Calculated properties

Crystal	Case	Method	Remark	d(Hf–N) of the new bond in the product [Å]
amorphous Si<sub>3</sub>N<sub>4</sub>, surface groups: 4.3 NH<sub>2</sub>/nm² + 4.3 NH/nm²	reaction N-H* + HfCpCl3 → N-HfCl3* + CpH (HfCpCl3 = trichloro(cyclopentadienyl)hafnium), 1.16 nm² supercell	r2SCAN+rVV10	its edge-sharing tetrahedra may be unusually reactive; one patch of a glass that a learned potential made; the slab has a lower form	2.06